[DFT (r2SCAN)] Ga dangling bond (backed by three N) with added H near the interface of SiO2 on the polar faces of Al0.25Ga0.75N, 0.5 Å into the Al0.25Ga0.75N from interface 1, the metal face, (0001), of Al0.25Ga0.75N against SiO2 (remark: one site in one model; a lower structure may be missing; the passivant doesn't stay bonded at the defect; the defect moves or rebonds away from this site; not checked against measurements): binding energy (positive if bound) relative to interstitial H 4.8 Å into the Al0.25Ga0.75N (Fermi level at the VBM of Al0.25Ga0.75N) = 0.78 eV